Crystal; Space group; Case; Method; Result; expt.
Hf₂Pt₃SSe₉; Cm; -; r2SCAN+D3(BJ); heat of formation -0.86 eV/atom; -
NbW₂MoS₈; P3m1; -; MS0; calculated band gap E_g 0.00 eV; -
TaNbW₄Mo₂; P-4m2; -; DFT-PBEsol; heat of formation -0.10 eV/atom; -
Zr₃Bi₂Sn; Cmcm; -; DFT (LDA); near-Fermi-level density of states (DOS, window half-width ≈ 0.4 eV) 0.856 states/eV per atom; -
C6H6FNO; P21; -; HSE06+D3(BJ); calculated band gap E_g 4.99 eV; -
Zr₄Co₄AlIn; C2/m; -; DFT-r2SCAN; near-Fermi-level density of states (DOS, window half-width ≈ 0.2 eV) 0.822 states/eV per atom; -
Zn₄AlGaO₇; P6₃/mmc; -; SevenNet-0 (machine-learned potential); atomic volume 11.4 Å³ per atom; -
RuPd₄CoSi₃; Amm2; -; N12; near-Fermi-level density of states (DOS, window half-width ≈ 0.2 eV) 0.688 states/eV per atom; -
Sr₃AsClBr₂; P4/mmm; +1% biaxial strain in the (001) plane; LC-ωPBE; calculated direct gap E_g,dir 7.120 eV; -
ZrCrAs; Pnma; on the lattice of ZrCrP; MACE-MPA-0 (machine-learned potential); bulk modulus 225 GPa; -
BeAg₂PbSe₄; I-4; -; DFT-PBEsol; atomic volume 24.5 Å³ per atom; -
Ir₄Ag₃; I4/mmm; -; DFT (LDA); near-Fermi-level density of states (DOS, window half-width ≈ 0.2 eV) 0.705 states/eV per atom; -
IrCo₃CuAl₃; P4mm; -; DFT-r2SCAN; magnetic moment 0.53 Bohr magnetons per atom; -
TiTaSTe3; P3m1; -; DFT (LDA); near-Fermi-level density of states (DOS, window half-width ≈ 0.2 eV) 0.666 states/eV per atom; -
hexagonal close-packed Li; -; -; DFT-PBEsol; "mass density 0.574 g/cc; avg. NN distance r_NN 3.047 Å; lattice parameter a 3.047 Å; lattice constant c 4.991 Å; minimum distance from Li to any other atom 3.047 Å"; density = 0.544 g/cm³ (hcp, 78 K, X-ray diffraction), a = 3.111 Å (β (A3, hcp), below 78 K)
Cd₃Hg₃S₂Te₄; P3m1; -; DFT-PBEsol; "C44 11.58 GPa; isotropic Poisson ratio (VRH) 0.363; polycrystalline longitudinal sound velocity 3.077 km s⁻¹; transverse acoustic velocity v_T in polycrystalline form 1.427 km s⁻¹; Debye temperature from elastic constants 151.9 K"; -